Calculated properties

Within DFT (r2SCAN), the (001) facet of Ca-Zn-In compound Ca5Zn2In (I4/mcm) (a half-occupied layer of In termination above 2 Ca) is found to have a surface energy of 0.70 J/m².
Within DFT (r2SCAN), the (111) surface of Fe2NiSi (F-43m) (ending in half a plane of Ni over Fe) is found to have a work function of 4.30 eV.
Bi and Sr on each other's sites in SrBi2Ta2O9 (I4/mmm) (charge: 0) was studied in DFT (r2SCAN), where its energy to exchange two nearby atoms equals 0.28 eV.
The (11-20) facet of magnesium iridium oxide (Mg3IrO6) (R-3) (a half-occupied layer of Mg termination above O, from the bulk band edges) was studied in hybrid DFT (HSE06), where its electron affinity equals 4.96 eV.
F on S's site in Cd4SeS3 (R3m) (site 3a at 0 0 0.56, in the growth that favours it most) was studied in r2SCAN+rVV10 with HSE06 band edges, where its formation energy with Fermi level at valence band top (charge +1) equals -0.22 eV, its formation energy with Fermi level at valence band top (charge 0) equals 1.47 eV and its formation energy with Fermi level at valence band top (charge -1) equals 3.16 eV.
A rubidium vacancy defect in rubidium sodium zinc phosphide (RbNaZn2P2) (P-3m1) was studied in hybrid DFT (HSE06), where its transition level above valence band (0/-1) equals 0.04 eV and its transition level below conduction band (0/-1) equals 1.57 eV.
Within DFT (r2SCAN), the (001) facet of nickel platinum silicide (Ni7PtSi8) (P-1) (Ni3PtSi4 termination above Ni4Si4) is found to have a work function of 4.86 eV.
Within r2SCAN+rVV10 with HSE06 band edges, a gallium vacancy defect in GaPoBr (P21/c) (at the allowed chemical potentials that minimize its formation energy) is found to have a formation energy with Fermi level at valence band top (charge -3) of 6.38 eV.